DFT results

formula	space group	case	method	remark	result
B2 NiMn	-	-	BLYP	without LO-TO splitting	highest optical phonon frequency at Γ 208 1/cm
BaSrCl4	P4/mmm	1 + 1 superlattice	GGA-PBEsol	-	V/N 29.5 Å^3/atom
tetragonal Pb2CGe	I-42d	-	HSE06	-	density of states within about 0.2 eV of the Fermi energy 0.038 states/eV per atom
cubic Hf3ZrIr4As4	P-43m	-	PET-OMAD-S (machine-learned potential)	-	bulk modulus B 146 GPa
rhombohedral ZnMg3S3Se	R3m	+0.5% biaxial strain parallel to (11-20)	GGA-PBEsol	-	strain-induced change in total energy 0.343 meV atom⁻¹; mean biaxial stress (tension positive) 0.489 GPa
trigonal Zr3Nb2TiN6	P3m1	-	GGA-PBEsol	doubtful	ρ(300 K) 67.0 μΩ-cm
LiI	P-3m1	+0.5% uniaxial strain along [1-100]	vdW-DF2	-	min. optical phonon freq. at Γ (imag. as negative) 45.73 1/cm
rhombohedral Mg2SSe	R-3m	-	MN12-SX	-	theoretical band gap E_g 3.42 eV
tetragonal La2NiAs2	I4/mmm	-	HSE12	-	density of states within about 0.2 eV of the Fermi energy 0.104 states/eV per atom
zincblende SiGe	F-43m	+3.6% biaxial strain parallel to (111)	r²SCAN	-	lattice constant a 5.657 Å; crystallographic density D_x 3.701 g/cm3; average nearest-neighbor distance ⟨d_NN⟩ 2.406 Å; shortest Ge–X distance (X in the first shell) 2.406 Å; maximum first-shell Ge–neighbour separation r_max 2.464 Å; strain along the (111) plane normal -1.157 %
monoclinic Ag2CdGeTe2Se2	C2	+0.75% biaxial strain parallel to (100)	GW (G0W0 from r2SCAN)	-	theoretical band gap E_g 0.59 eV
monoclinic Tl2HfZrS4Cl2	Pm	-	r²SCAN	doubtful	harmonic average of the effective mass of holes over crystal directions 0.958 mₑ